DFT results

Calculations on an In-for-Cr substitution in A15 Cr3Si (sublattice concentration 1/24) with PBEsol yield a DOS within ~0.4 eV of EF of 0.741 states/eV per atom.
Calculations on pyrite-type RuO2 with AM05 yield a DOS within ~0.4 eV of EF of 0.566 states/eV per atom.
Calculations on a neutral missing Hf atom in a sheet of TaZrHfSe6 (calculated in a cell of 36 atoms) with PBEsol yield a DOS within ~0.4 eV of EF of 0.216 states/eV per atom.
Calculations on a neutral missing Ir atom in tetragonal Al3Ir4Fe (P4/mmm, No. 123) (calculated in a cell of 32 atoms) with r2SCAN+rVV10 yield a DOS within ~0.4 eV of EF of 0.241 states/eV per atom, a spin polarization near EF of -0.14 %, a total magnetic moment per cell of 17.22 μ_B and a max. atomic spin moment ms of 3.463 μ_B.
With HISS, we obtain for tetragonal Ga2Ru2La (I4/mmm, No. 139) a DOS within ~0.4 eV of EF of 0.300 states/eV per atom.
Calculations on a Se-for-Cl substitution (site 1 of 3) in orthorhombic ordered RuCl2.5Br0.5 (Amm2, No. 38) (sublattice concentration 1/20) with BEEF-vdW yield a DOS within ~0.4 eV of EF of 0.734 states/eV per atom.
With HSE03, we obtain for tetragonal Zn2Ir4ZrHf (P4/mmm, No. 123) (remark: doubtful) a DOS within ~0.4 eV of EF of 0.102 states/eV per atom.
With BLYP, we obtain for ScHfMo4 (F-43m) a DOS within ~0.4 eV of EF of 0.844 states/eV per atom.